RuSi₆₄ (#215) by DFT-r2SCAN => number of electrons in occupied 4d states per Ru atom 7.6, normalized first moment of the occupied Ru 4d projected density of states about the VBM -2.67 eV, number of electrons in occupied 3p states per Si atom 2.8, normalized first moment of the occupied Si 3p projected density of states about the VBM -3.88 eV